Simulation summary

Al4NP2Sb (P3m1)
functional: DFT (PBEsol)
ΔHf: -0.34 eV per atom

LaAuSe2 (Pnnm)
functional: HSE06 hybrid DFT
ΔHf: -1.45 eV per atom

CaMg3O4 (Cmmm)
functional: MACE-MPA-0 (machine-learned potential)
ΔHf: -2.82 eV per atom

AgZn2BO4 (I-42m)
functional: TPSS
remark: doubtful: it includes the strain energy of another functional's geometry
ΔHf: -1.46 eV per atom

V2CuCS2 (P3m1)
functional: TM
remark: doubtful: the cell isn't fully relaxed
ΔHf: -0.66 eV per atom

Y2SiAlC (P4/mmm)
functional: r2SCAN meta-GGA
ΔHf: -0.52 eV per atom

RhIr7 (Fm-3m)
functional: PET-OMat-S (machine-learned potential)
ΔHf: -0.01 eV per atom

Nb4CN3 (Pm)
functional: DFT (PBEsol)
ΔHf: -0.87 eV per atom

HfZnIn2 (P4/mmm)
functional: optB86b-vdW
ΔHf: -0.14 eV per atom

K3Lu3Se2S4 (C2/m)
functional: optB88-vdW
remark: doubtful: it includes the strain energy of another functional's geometry
ΔHf: -2.01 eV per atom

MgIn2P2 (R-3m)
functional: DFT (PBEsol)
ΔHf: -0.29 eV per atom

Mg3CdPd6Si2 (R3m)
functional: DFT (PBEsol)
ΔHf: -0.67 eV per atom

Na2RuBr6 (R-3)
functional: rVV10
ΔHf: -1.11 eV per atom

Ca4Zr3PbO12 (Im-3m)
functional: r2SCAN+rVV10
ΔHf: -3.02 eV per atom

In2Al4P3As3 (P3m1)
functional: DFT (PBEsol)
ΔHf: -0.38 eV per atom

Ni5Ge (Cmmm)
functional: HSE06 hybrid DFT
remark: doubtful
ΔHf: -0.20 eV per atom

TaPt (P4/nmm)
functional: RPA@r2SCAN
ΔHf: -0.65 eV per atom

YSc3Al4Si4 (Cm)
functional: DFT (PBEsol)
ΔHf: -0.64 eV per atom

LaHfAu2Ga2 (P-6m2)
functional: HSE06 hybrid DFT
remark: doubtful: it includes the strain energy of another functional's geometry
ΔHf: -0.72 eV per atom

Nb4Rh4Bi3Sb (P-43m)
functional: PET-OMat-S (machine-learned potential)
ΔHf: -0.10 eV per atom

CdHgZn2Se4 (P3m1)
functional: r2SCAN meta-GGA
ΔHf: -0.64 eV per atom

BaAuZnIn (R3m)
functional: r2SCAN meta-GGA
ΔHf: -0.50 eV per atom

Hf8Fe3Ni (P422)
functional: mBEEF
ΔHf: -0.20 eV per atom

ZrAuZn2 (P4/mmm)
functional: DFT (PBEsol)
ΔHf: -0.31 eV per atom